When the reaction O-H* + SiMeCl3 → O-SiMeCl2* + HCl (first ligand exchange) on hydroxylated monoclinic HfO₂(1̄11), with 2.3 terminal OH and 2.3 bridging OH per nm² (simulation box cross-sectional area: 1.31 nm2) is calculated with r2SCAN+rVV10, the zero-point correction to the activation barrier (from the start of the path) is 0.00 eV, the zero-point energy of the transition state relative to that of the isolated reactants is 0.03 eV and the zero-point vibrational energy (ZPVE) correction to the energy of reaction, from separated reactants to separated products is -0.11 eV.
We ran r²SCAN on a Crᵢ center in W₂N (I4₁/amd) and found that its Cr Bader charge is 0.30 e, its local magnetic moment on Cr is 0 μ_B, its relaxation volume ΔV_rel is 18.1 Å^3, its d_min(Cr-N) is 2.08 angstrom and its d_min(Cr-W) is 2.20 angstrom.